Calculated properties

compound, symmetry, method, result
magnesium manganese gallium carbide (MgMn₄GaC₂), P6̄m2, r2SCAN, largest local spin moment inside an integration sphere 2.55 μB; mean spin splitting ⟨ΔE_s⟩ of the filled bands (topmost 1 eV) 0.017 eV; mean spin-splitting energy over the first 1 eV of the unoccupied bands 0.024 eV; maximal spin polarization P of the charge current 0.0 %; total energy of the lowest non-AM ordering minus that of the lowest AM ordering 4.9 meV per magnetic atom
Ta-Mo-Fe compound Ta₄MoFe₃, Pmmm, r2SCAN, largest local spin moment inside an integration sphere 1.68 μB
Ca₃Mn₃O₁₂SrTi, Amm2, r2SCAN+U, largest local spin moment inside an integration sphere 2.49 μB
copper nickel selenide (CuNiSe₂), P1̄, r2SCAN, largest local spin moment inside an integration sphere 0.55 μB
V-Pt-Al compound VPt₆Al, P4/mmm, r2SCAN, largest local spin moment inside an integration sphere 1.39 μB
Ti3PdAl2, Cmmm, r2SCAN, largest local spin moment inside an integration sphere 0.74 μB
strontium cobalt palladium oxide (SrCo₃Pd₄O₁₂), Im3̄, r2SCAN+U, largest local spin moment inside an integration sphere 2.11 μB
strontium cobalt ruthenium oxide (Sr₄CoRuO₈), Cmmm, r2SCAN+U, largest local spin moment inside an integration sphere 2.98 μB
barium bismuth iron oxide (Ba₃BiFe₂O₉), P3̄m1, r2SCAN+U, largest local spin moment inside an integration sphere 3.77 μB
Mg-Ti-Pt compound MgTiPt₂, P4/mmm, r2SCAN, largest local spin moment inside an integration sphere 0.57 μB
Mg-Co-Al compound MgCo₅Al₄, P4/mmm, r2SCAN, largest local spin moment inside an integration sphere 0.58 μB
W-Fe-Ir compound WFe₅Ir₆, Immm, r2SCAN, largest local spin moment inside an integration sphere 3.27 μB